Simulation summary

crystal  case  functional  minimum V–S interatomic distance in charge state +1 [angstrom]  V off-site displacement, q = +1 [angstrom]  minimum V–S interatomic distance in charge state 0 [angstrom]  V off-site displacement, q = 0 [angstrom]
wurtzite CdS  vanadium substitutional on Cd  HSE06 hybrid DFT  2.34  0.01  2.44  0.12